Simulation summary

Calculations on an O atom (bonded to 3 In and 1 Ga at 1.88 to 2.64 Å) in low-density amorphous structure of InGaZnO₄ at 4.75 grams per cubic centimetre (defect-free, melt-quenched sample 6) with LAK on r2SCAN geometries (remark: such values missed their lab check; a learned potential made the glass) yield a ¹⁷O quadrupole coupling constant (C_Q) of 1.21 MHz.